formula & case & theory & remark & result \\
\hline
V_Ga near the Al2SiO5/GaN(0001) interface & GaN (000-1) N-face against Al2SiO5, interface 2, 4.1 Å into GaN, site bonded to 4 N & TASK & one site in one model; the same calculation in HSE06 missed its lab check & effective electron correlation energy, U_eff, of the defect in charge state 0 0.56 eV; effective electron correlation energy, U_eff, of the defect in charge state -1 0.39 eV \\
interstitial C near the interface of SiO2 on the polar faces of 4H-SiC (model 3) & 4.8 Å into the amorphous SiO2 from interface 1, the Si face, (0001), of 4H-SiC against SiO2, bonded to 1 O + 1 Si at charge +2, bonded to 1 O + 2 Si at charge -2 & hybrid DFT (HSE06) & one site in one model; a lower electronic state wasn't relaxed; includes a wider rearrangement of the stack; the defect moves or rebonds away from this site; not converged with the cell's size; its depth differs with its charge; this method missed its lab check & effective electron correlation energy, U_eff, of the defect in charge state -1 0.64 eV \\
interstitial O in amorphous In-Ga oxide (In:Ga = 1:5) & at a site where it rests at charge 0 as a peroxide ion, with O bonded to Ga at 1.87 Å, Ga at 2.12 Å, and O bonded to Ga at 1.89 Å & hybrid DFT (HSE06) & a learned potential made the glass; not checked against measurements, and a related check on crystals missed; a single hole may be bound too weakly; one site in one model; includes a lasting rearrangement of the glass & correlation energy U -0.51 eV \\
interstitial O near a-SiO2 on a-InGaZnO4, model 2 & in amorphous InGaZnO4, 4.0 Å from interface 2, coordinated by 2 In and 1 Zn in charge state +2 and by 2 In and 1 Zn in charge state -2 & TASK & one site in one model; the defect moves or rebonds away from this site; the same calculation in HSE06 missed its lab check & effective electron correlation energy, U_eff, of the defect in charge state +1 0.69 eV \\
interstitial O near the interface of HfO2 on Si(001) & 0.5 Å into the amorphous HfO2 from interface 1, the upper (001) face of Si against HfO2, bonded to 1 Hf + 2 Si at charge 0, bonded to 1 Hf + 1 Si at charge -2 & TASK & one site in one model; includes a wider rearrangement of the stack; its rebonding leaves an atom further out short of a bond; the defect moves or rebonds away from this site; not converged with the cell's size; the same calculation in HSE06 missed its lab check & effective electron correlation energy, U_eff, of the defect in charge state -1 -4.95 eV \\
missing Si atom close to the SiO2/Si(111) heterointerface & depth 1.9 Å in Si (interface 1), site coordinated by 4 Si & TASK & one site in one model; a nearby site is lower; a lower state of another sort isn't counted; the carrier is trapped on other atoms nearby; the same calculation in HSE06 missed its lab check & effective electron correlation energy, U_eff, of the defect in charge state -1 -0.19 eV \\
O_i near the a-HfO2/1L-MoS2 interface & 0.1 Å into the monolayer MoS2 from interface 2, bonded to 3 Hf at charge +2, bonded to 3 Hf at charge -2 & HISS & one site in one model; includes a wider rearrangement of the stack; the defect moves or rebonds away from this site; the same calculation in HSE06 missed its lab check & effective electron correlation energy, U_eff, of the defect in charge state +1 -1.18 eV \\
near-interface oxygen vacancy in a-HfO2/a-In2O3 & at a depth of 5.4 Å in amorphous HfO2 from interface 1, 2-fold coordinated by Hf & hybrid DFT (HSE06) & one site in one model; a nearby site is lower; a lower state of another sort isn't counted; not converged with the cell's size; a lower structure may be missing; this method missed its lab check & effective electron correlation energy, U_eff, of the defect in charge state +1 -0.71 eV \\
Al vacancy near the interface of Si3N4 on the polar faces of Al0.25Ga0.75N & Al0.25Ga0.75N (000-1) N-face against Si3N4, interface 2, 1.4 Å into Al0.25Ga0.75N, site bonded to 4 N & HISS & one site in one model; includes a wider rearrangement of the stack; not converged with the cell's size; a broken-symmetry spin state; the same calculation in HSE06 missed its lab check & effective electron correlation energy, U_eff, of the defect in charge state -1 0.43 eV \\
H interstitial near the Si2N2O–Si(001) interface & 1.3 Å into the Si from interface 2, bonded to 2 Si at charge +1, bonded to 1 Si at charge -1 & DFT (r2SCAN) & one site in one model; the same calculation in HSE06 missed its lab check & effective electron correlation energy, U_eff, of the defect in charge state 0 -0.30 eV \\
regular O atom (as a self-trapping site) near the interface of amorphous HfO2 on amorphous InGaZn4O7 & at a depth of 3.6 Å in amorphous HfO2 from interface 2, 3-fold coordinated by Hf & HISS & one site in one model; not converged with the cell's size; the same calculation in HSE06 missed its lab check & effective electron correlation energy, U_eff, of the defect in charge state +1 0.19 eV \\
interstitial H near the interface of amorphous ZrO2 on amorphous Al2O3 & 4.2 Å into the amorphous ZrO2 from interface 2, bonded to 1 O at charge +1, bonded to 2 Zr at charge -2 & hybrid DFT (HSE06) & one site in one model; the H stays a proton, with its electrons on the stack's own atoms; this method missed its lab check & effective electron correlation energy, U_eff, of the defect in charge state 0 -2.06 eV; effective electron correlation energy, U_eff, of the defect in charge state -1 2.28 eV \\
near-interface oxygen vacancy in a-La2O3/a-HfO2 & a-HfO2 side, 0.5 Å from interface 1, local coordination 2 Hf + 2 La & hybrid DFT (HSE06) & one site in one model; this method missed its lab check & effective electron correlation energy, U_eff, of the defect in charge state 0 0.67 eV; effective electron correlation energy, U_eff, of the defect in charge state -1 0.12 eV \\
N replacing O near the interface of an amorphous HfO2 layer on amorphous InGa3Zn2O8 & a-InGa3Zn2O8 side, 0.1 Å from interface 1, local coordination 2 Hf + 1 In & TASK & one site in one model; includes a wider rearrangement of the stack; not converged with the cell's size; the same calculation in HSE06 missed its lab check & effective electron correlation energy, U_eff, of the defect in charge state +4 -0.61 eV; effective electron correlation energy, U_eff, of the defect in charge state +3 1.66 eV \\
an O vacancy near the interface of amorphous La2O3 on amorphous SiO2 & 2.4 Å into the amorphous La2O3 from interface 1, at a site bonded to 3 La & HISS & one site in one model; a lower structure may be missing; the same calculation in HSE06 missed its lab check & effective electron correlation energy, U_eff, of the defect in charge state +1 0.73 eV \\
H_i near the HfO2/InAs(001) interface with In termination & 1.3 Å into the InAs from interface 1, the upper cation-terminated (001) face of InAs against HfO2, bonded to 1 O at charge +1, bonded to 1 O at charge -1 & HISS & one site in one model; the H stays a proton, with its electrons on the stack's own atoms; its depth differs with its charge; the same calculation in HSE06 missed its lab check & effective electron correlation energy, U_eff, of the defect in charge state 0 -3.05 eV \\